Simulation summary

Compound; Symmetry; Case; lab value; Theory; Remark; Result
C40 VSi₂; P6₂22; -1.2% strain applied along the [112̄0] axis; unstrained VSi2 (P6222): band gap 0 eV (a metal, no gap); LDA; -; calculated Eg 0.00 eV
LaYCo₂ intermetallic; Amm2; -; -; PBEsol; -; atomic volume 20.6 A^3/atom
NiAuAgIn intermetallic; I4̄m2; -; -; r2SCAN; -; atomic volume 16.3 A^3/atom
potassium lithium arsenide K₂LiAs; R3m; -; -; WC; doubtful; hole eff. mass (directional harmonic avg.) 0.281 m_0
manganese aluminum gallium silicide Mn₆AlGa₂Si₃; Immm; -; -; PBEsol; -; "mixing energy relative to Mn₂AlSi and Mn₂GaSi in the I4/mmm structure -3.062 meV per atom; νH 0.324; vL (polycrystal) 6.325 km s⁻¹; isotropic aggregate VS 3.227 km s⁻¹; elastic-constant Debye temperature TD 471.6 K"
zinc zirconium nitride Zn₂ZrN₂; P3̄m1; lattice parameters set to Mg₂ZrN₂ values; -; r2SCAN; without LO-TO splitting; highest-frequency Γ mode without LO–TO splitting 533 cm^-1
NiAg₅ intermetallic; Cmmm; (001) biaxial strain, ε = +0.75%; -; EAM (force field); -; "E_strain 0.513 meV per atom; average in-plane stress (σxx + σyy)/2 (tensile > 0) 0.665 GPa"
Rh₂Co₃Ni intermetallic; C2/m; -; -; r2SCAN; -; lowest Γ-point phonon frequency excluding acoustic modes (imaginary reported as negative) 120.7 cm^-1